* CaLaCuS3 (Pnma, #62): r2SCAN + SOC VB spin splitting 0.00 meV, linear spin-splitting coefficient for holes 0.00 eV Å, magnitude of the conduction-band spin splitting 0.00 meV, conduction-band spin-splitting constant α 0.00 eV Å